A barium-on-yttrium substitution (site 2 of 3) in B-type yttrium oxide (1 out of 12) was studied in PET-OMat-S (machine-learned potential), where its substitution energy equals 4.60 eV.
A neutral sulfur vacancy defect (site 3 of 3) in CuGd3S7Sn (P63) (24-atom host supercell) was studied in HSE06 hybrid DFT, where its calculated largest Eg near the Fermi energy equals 1.243 eV, its calculated energy gap between occupied and unoccupied states equals 1.095 eV, its total magnetization of the cell equals 42 Bohr magnetons and its maximum site-projected spin moment equals 6.878 Bohr magnetons.